Calculated properties

- Hf1 I6 K2(0001) surface [P3̄]: rev-vdW-DF2 surface formation energy 0.09 J/m2
- Ge1 Rh1 Y1(201) surface [Pnma]: DFT-r2SCAN surface formation energy 1.47 J/m2
- Au1 Ga1 Pt2(103) surface [P4/nmm]: DFT-r2SCAN surface formation energy 1.20 J/m2
- half-Heusler LuNiBi(100) surface, treated as non-magnetic: r2SCAN+rVV10 surface formation energy 1.51 J/m2
- Ir2AlSi [Fm-3m], (331) surface: DFT-r2SCAN surface formation energy 0.66 J/m2
- Ba3Pd2Tl [P-3m1], (11-21) surface: DFT-r2SCAN surface formation energy 0.39 J/m2
- Ba1 Na1 Pt1(331) surface [F4̄3m]: DFT-PBE surface formation energy 0.36 J/m2
- Ta7Nb2Bi [C2/m], (001) surface: r2SCAN+rVV10 surface formation energy 0.46 J/m2
- Al1 Te1 Zr1(010) surface [Cmcm]: DFT-PBE surface formation energy 0.01 J/m2
- NaCuSe [P4/nmm], (001) surface: DFT-PBE surface formation energy 0.19 J/m2
- Ca2AcPtGe2 [Pnma], (101) surface: DFT-r2SCAN surface formation energy 0.54 J/m2
- cesium silver indium chloride double perovskite(110) surface: r2SCAN+rVV10 surface formation energy 0.33 J/m2